Simulation summary

near-interface N vacancy in SiO2/GaN(1-100), 6.2 Å into the GaN from interface 2, at a site bonded to 4 Ga, Fermi level at the VBM of GaN, against N2 molecules; HISS (remark: one site in one model; not checked against measurements); formation energy for a defect charge of +3: -0.37 eV; formation energy for a defect charge of +2: 0.37 eV; formation energy for a defect charge of +1: 1.10 eV; formation energy for a defect charge of 0: 4.60 eV; formation energy for a defect charge of -1: 8.24 eV
substitutional N at the O site in a-InGaZnO with In:Ga:Zn = 3:2:1, on O site, pre-defect bond distances 1.97 Å to Ga and 2.12/2.19/2.22 Å to In, EC − EF = 0, w.r.t. ½N2 and ½O2; r2SCAN (remark: a learned potential made the glass; not checked against measurements, and a related check on crystals missed; one site in one model); energy of formation for charge state +1: 5.76 eV; energy of formation for charge state -1: 4.42 eV
near-interface V_N, Si3N4 on the polar faces of GaN, 4.0 Å deep in a-Si3N4 on N-face GaN (000-1), interface 2, 3 Si neighbours, Fermi level at the GaN valence-band maximum, chemical potential from the N2 molecule; HSE06 (remark: one site in one model; not checked against measurements); formation energy for a defect charge of +2: -2.03 eV; formation energy for a defect charge of +1: -0.82 eV; formation energy for a defect charge of 0: 2.86 eV
CH2CHC on Ir(111); RPBE//rev-vdW-DF2 (remark: the same calculation in rev-vdW-DF2 missed its lab check); E_form using CH4 gas and H2 gas as references: 3.44 eV
substitutional N on the O site in amorphous In-Ga-O (In:Ga = 2:1), EF = EC, relative to ½N2 and ½O2, O site with In neighbors at 2.14, 2.16, 2.20 and 2.38 Å in the pristine host; HSE06 (relaxed in HSE06) (remark: a learned potential made the glass; not checked against measurements, and a related check on crystals missed; one site in one model); energy of formation for charge state +1: 5.00 eV; energy of formation for charge state 0: 4.71 eV; energy of formation for charge state -1: 3.70 eV
chain-C6 adsorbed on Rh(211), chain-C6: a chain of bare carbon atoms; rev-vdW-DF2 (remark: this method missed its lab check); E_form using CH4 gas and H2 gas as references: 8.74 eV
SiH3SiH adsorbed on Ni/Si-terminated NiSi(111); RPBE//rev-vdW-DF2 (remark: the same calculation in rev-vdW-DF2 missed its lab check; some starts fell apart, so it may be short-lived); E_form using SiH4 gas and H2 gas as references: -0.31 eV
O interstitial in 4:1:1 (In:Ga:Zn) amorphous In-Ga-Zn oxide, at a site where it rests at charge 0 as a peroxide ion, with O bonded to In at 2.12 Å, Ga at 2.18 Å, and O bonded to Zn at 1.97 Å, In at 2.12 Å, Fermi level at the conduction band minimum, against ½O2; DD-PBE0 (remark: a learned potential made the glass; not checked against measurements, and a related check on crystals missed; one site in one model; includes a lasting rearrangement of the glass); energy of formation for charge state 0: 0.99 eV; energy of formation for charge state -2: -1.88 eV
Ir(PF3) adsorbed on Si-terminated IrSi(011) (axes b < a < c); RPBE//rev-vdW-DF2 (remark: the same calculation in rev-vdW-DF2 missed its lab check); energy of formation from Ir(s), HF(g), PH3(g) and H2(g): -1.65 eV
an interstitial N2 molecule in amorphous In-Zn oxide (In:Zn = 2:1), at a site beside a void where it rests at charge 0 as an N2 molecule, with N bonded to no metal, and N bonded to no metal, Fermi level at the conduction band minimum, against N2 gas; DD-PBE0 (remark: a learned potential made the glass; not checked against measurements; without dispersion; one site in one model); energy of formation for charge state 0: 1.42 eV
N_O in low-density a-InGaZnO4 (5.53 g/cm³), on O site, pre-defect bond distances 1.88 Å to Ga and 1.96/2.03/2.12 Å to Zn, EC − EF = 0, w.r.t. ½N2 and ½O2; HISS (remark: a learned potential made the glass; not checked against measurements, and a related check on crystals missed; one site in one model; includes a lasting rearrangement of the glass); energy of formation for charge state +1: 5.59 eV
surface-bound CCHCHC on silicon-terminated C54-TiSi2(111); rev-vdW-DF2 (remark: this method missed its lab check; the surface itself rearranges); E_form using CH4 gas and H2 gas as references: 5.17 eV